DFT results

compound, theory, remark, result
gas-phase reaction Ru(CO)4(PEt3) → Ru(CO)4 + PEt3, PBE0-D3(BJ), -, length of the Ru-P bond to the dissociating ligand before dissociation 2.367 Å; cumulative Wiberg-Mayer bond order of the leaving ligand to the remaining fragment 0.51; inverse compliance constant of the breaking bond 169 N/m; Bader charge of the leaving ligand in the reactant 0.34 e; electronic dissociation energy to unrelaxed fragments 302 kJ mol⁻¹
gas-phase negative ion formation via e⁻ + TaOI₂ → TaOI⁻ + I, CCSD(T)//ωB97X-D3(BJ), "not checked against measurements; includes a large, rough spin-orbit shift", thermochemical threshold E_th(0 K) 1.74 eV